With Meep, on r2SCAN with the gap of HSE06, we obtain for Ag$_4$Cd$_4$Ga$_3$AlTe$_6$Se$_6$ (P1) a wire-grid transmittance at 248 nm of 41 %. Calculations on Rb$_2$Zn$_3$Te$_4$ (Ibam) (gap: HSE06, wavelength: 248, period: 100, width: 30, height: 150) with an index that was given by hand (remark: with an index that was given by hand) yield a wire-grid transmittance at 248 nm of 41 %, a film's refractive index n at 248 nm of 2.79 and a film's extinction coefficient k at 248 nm of 1.60. With Meep, on r2SCAN+rVV10 with the gap of HSE06, we obtain for AgBi$_8$Cu$_7$O$_8$Se$_2$S$_6$ (C2) a wire-grid transmittance at 248 nm of 41 %. With an index that was given by hand, we obtain for MgAl$_2$Te$_4$ (I$\bar{4}$) (gap: HSE06, wavelength: 248, period: 100, width: 30, height: 150) (remark: with an index that was given by hand) a wire-grid transmittance at 248 nm of 41 %, a film's refractive index n at 248 nm of 2.79 and a film's extinction coefficient k at 248 nm of 1.60.